Task: estimate the HSE06 result for TaSbO5 (Cc, #9).
Answer: computed band gap Eg 4.2 eV